Simulation summary

When PuInKCl5 [No. 2] is calculated with r2SCAN+U, the K-site Vzz is 1.14 ×10²¹ V/m², the K-site field-gradient asymmetry parameter is 0.17, the K quadrupolar coupling constant CQ (absolute value) is 1.66 MHz, the position of the highest-frequency peak in the potassium NQR spectrum is 0.835 MHz, the In-site Vzz is 2.99 ×10²¹ V/m² and the In-site field-gradient asymmetry parameter is 0.95. When AgLaSrTe3 [No. 62] is calculated with r2SCAN+rVV10, the Ag-site Vzz is 2.58 ×10²¹ V/m², the Ag-site field-gradient asymmetry parameter is 0.15, the Sr-site Vzz is -2.02 ×10²¹ V/m², the Sr-site field-gradient asymmetry parameter is 0.30, the Sr quadrupolar coupling constant CQ (absolute value) is 14.9 MHz and the position of the highest-frequency peak in the strontium NQR spectrum is 2.46 MHz. We ran DFT (r2SCAN) on Al3Au2MgCa2 [No. 8] and found that its Mg-site Vzz is 0.96 ×10²¹ V/m², its Mg-site field-gradient asymmetry parameter is 0.96, its Mg quadrupolar coupling constant CQ (absolute value) is 4.64 MHz and its position of the highest-frequency peak in the magnesium NQR spectrum is 1.23 MHz. We ran DFT (r2SCAN) on CoNiCa2N2 [No. 136] and found that its N-site Vzz is -2.26 ×10²¹ V/m², its N-site field-gradient asymmetry parameter is 0.20, its N quadrupolar coupling constant CQ (absolute value) is 1.11 MHz and its position of the highest-frequency peak in the nitrogen NQR spectrum is 0.891 MHz.